Calculated properties

At the rev-vdW-DF2 level, an ordered monolayer of the thiol C11H24OS (R-SH → RS* + ½ H2, R = 11-hydroxyundecyl) on bare Cu(111) surface (2-molecule cell, 5.21 molecules/nm²) (remark: without the metal adatoms that real thiolates bind) shows a count of tail torsion angles in the gauche state of 0 per cell, a number of adsorbate–surface bonds averaged over the molecules of 3 per molecule and a mean bond length between adsorbate S and surface Cu of 2.40 angstrom.
According to DFT-r2SCAN, a Tiᵢ center in Si2 Ti1 (space group Cmcm) (lowest-energy non-dumbbell interstitial found, in an open site) has an Ω_rel (supercell size: 108 sites) of 29.9 Å^3 and a Bader charge on the interstitial Ti atom of 0.75 e.
According to DFT-r2SCAN, the recoil ejection of OH from the surface of hydroxylated α-Al2O3(1-102), with 4.1 terminal OH and 4.1 bridging OH per nm² (kick along the outward normal to the group OH as a whole, which has 1 O-Al bond to the surface and whose O lies 0.75 Å below the highest atom, 1.22 nm² cell at 0 K) has an O–Al internuclear separation for the bond holding it to the surface before the recoil is applied of 1.79 angstrom, a O-H bond length within the group (before the kick) of 0.96 Å, a total Bader charge of the group before recoil of -0.81 e, a q_Bader of the kicked O (before the kick) of -1.43 e and an avg. Bader charge (bonded Al neighbors, pre-kick) of 2.52 e.
At the a mean-field microkinetic model on optB88-vdW//rev-vdW-DF2 (worse than guessing on published processes) level, thermal ALD of Al3Ti on Al-terminated Al3Ti(110) from Ti(CH3CH(CH3)O)4, then AlCl3, then H2 (doses: 10 Pa for 2 s then 100 Pa for 10 s then 100 Pa for 10 s, with 5 s purges) (remark: this model missed its lab check; the model has no sink for the precursor's carbon, so any that stays limits growth; saturation is unsure, as dense layers rebuild the surface; etching; that may be false, as this functional puts deposition too far uphill; the amount may depend on the film's assumed reach) shows a net Al growth per cycle at 400 °C of -11 atoms/nm² and a net Ti growth per cycle at 400 °C of -3.8 atoms/nm².